compound, space group, theory, calculated minimum direct band gap [eV]
GaSr3N3, "P6_3/m, #176", DFT-HSE06, 1.55